Computed values

When GaInO₃ (space group R3m) is calculated with DFT (PBEsol), the lowest optical-branch frequency at the BZ center (negative for an imaginary mode) is 88.11 cm^-1.
We ran PET-MAD-S 1.6 (machine-learned potential) on TaRu3 (space group Pm-3m) and found that its lowest optical-branch frequency at the BZ center (negative for an imaginary mode) is 114.0 cm^-1.
When W₄S₇Se (space group P3m1) (+2.4% [11̄00] uniaxial strain, lateral dimensions fixed) is calculated with PBE+D3(BJ), the mean nearest-neighbour distance is 2.421 Å, the smallest first-neighbour distance of selenium is 2.524 Å and the maximum first-shell Se–neighbour separation r_max is 2.539 Å.
When Zr₃Cu₄Ga₂ (space group P6̄2m) is calculated with TPSS, the electronic density of states near the Fermi level (within about 0.2 eV) is 0.540 states/eV per atom.
When ZnGePAs (space group R3m) (-1% biaxial strain in the (0001) plane) is calculated with PET-OMAD-S (machine-learned potential), the strain-induced change in total energy is 1.842 meV per atom and the average in-plane stress (σxx + σyy)/2 (tensile > 0) is -1.409 GPa.
When GaAlN₂ (space group Cm) (-3.6% isotropic strain within the (100) plane) is calculated with DFT (PBE), the a is 11.72 Å, the b-axis length is 3.060 Å, the cell parameter along the c axis is 5.293 Å, the density is 4.891 g/cm³, the mean nearest-neighbour distance is 1.878 Å and the smallest first-neighbour distance of nitrogen is 1.857 Å.
We ran rev-vdW-DF2 on PtMoS₄ (space group P2/m) (at 0.5 gigapascals) and found that its electronic density of states near the Fermi level (within about 0.2 eV) is 0.559 states/eV per atom.
When Ga₄Al₂NAs₅ (space group P3m1) is calculated with DFT (PBEsol), the density is 4.788 g/cm³, the mean nearest-neighbour distance is 2.325 Å, the a is 3.886 Å, the cell parameter along the c axis is 19.14 Å and the average nearest-neighbor distance at the 4-coordinate N site is 2.205 Å.
We ran DFT (PBEsol) on dititanium carbide (space group Fd3̄m) and found that its bulk modulus K is 150 GPa.
When manganese ditelluride (space group Pa3̄) is calculated with DFT (PBE), the density is 6.896 g/cm³, the mean nearest-neighbour distance is 2.754 Å, the a is 6.685 Å and the average nearest-neighbor distance at the 6-coordinate Mn site is 2.754 Å. Experimentally, MnTe2 (Pa-3) has a density of 6.15 g/cm³ (from lattice constant) and a = 6.95 Å (C2 (pyrite type), diffraction).
We ran DFT (PBE) on Zr₂HfO₆ (space group P3̄m1) and found that its harmonic average of the effective mass of holes over crystal directions is 0.718 m₀.
When AgScNb₂O₇ (space group I4̄m2) (at 2.5 gigapascals) is calculated with r²SCAN+D3(BJ)-ATM, the atomic volume is 13.6 Å³ per atom.